Task: estimate the r2SCAN+rVV10 result for C$_{18}$H$_{16}$N$_{2}$ (P$\bar{1}$).
Answer: ΔH$_{f}$ 0.01 eV/atom

In the lab, Cu3(PO4)2 (P-1) shows a formation enthalpy of -1.779 eV/atom (298 K).
Q: What does r2SCAN+U give for cupric phosphate (P2$_{1}$/c)?
A: The ΔH$_{f}$ is -1.74 eV/atom.

Q: What does DFT-r2SCAN give for Fe$_{3}$Pt (R$\bar{3}$m)?
A: The ΔH$_{f}$ is -0.15 eV/atom.

Task: estimate the DFT-r2SCAN result for CrAu$_{6}$Zn (P4/mmm).
Answer: ΔH$_{f}$ -0.09 eV/atom